We ran optB88-vdW on the (101) facet of Ca₅PdAg₄ (P4/mmm, #123) (thickness t = 14.1 Å) and found that its theoretical band gap is 0.00 eV.